Calculated properties

Al4Pd6La (space group P-6m2) by r²SCAN => average Bader volume of La 21.1 Å^3, average Bader volume of Pd 21.7 Å^3, average Bader volume of Al 7.7 Å^3
CeB2O4Br (space group P-1) by r²SCAN+U => average Bader volume of Ce 18.1 Å^3, average Bader volume of B 1.5 Å^3, average Bader volume of O 14.1 Å^3, average Bader volume of Br 33.8 Å^3
CaSb2O(PO4)2 (space group Pnma) by r²SCAN => average Bader volume of Ca 12.8 Å^3, average Bader volume of Sb 17.1 Å^3, average Bader volume of P 2.8 Å^3, average Bader volume of O 15.3 Å^3
Pd3La2P4 (space group P-4m2) by r²SCAN => average Bader volume of La 20.5 Å^3, average Bader volume of Pd 17.6 Å^3, average Bader volume of P 19.2 Å^3